crystal & symmetry & theory & remark & bulk modulus K [GPa] \\
\hline
LaAg3Ca2 & P4/mmm & DFT (PBEsol) & - & 45 \\
ordered Mg0.2Zn0.8Se & I-4 & DFT (PBEsol) & - & 61 \\
CrV3 & Immm & DFT (PBEsol) & - & 216 \\
Ga8AuCuAg2 & I4/mmm & HSE06 hybrid DFT & - & 64 \\
Cu2LaSrAs2 & P-3m1 & PET-OMat-S (machine-learned potential) & - & 69 \\
CoHf5 & P4/mmm & PET-OMat-S (machine-learned potential) & - & 106 \\
TaWPd2 & P4mm & PET-MAD-S 1.6 (machine-learned potential) & doubtful: the cell is unstable against strain in DFT & 213 \\
Sc6Sn2N & Fm-3m & DFT (PBEsol) & - & 87 \\
Ca6GeO8 & Fm-3m & SevenNet-0+D3(BJ) (machine-learned potential) & - & 106 \\
TiZrLa2Ge2 & Immm & PET-OMat-S (machine-learned potential) & - & 57 \\
Ru3Cu3NbTa & P4mm & PET-OMAD-S (machine-learned potential) & - & 204 \\
Hg6BeS2Se5 & R3m & MACE-MPA-0+D3(BJ) (machine-learned potential) & - & 52 \\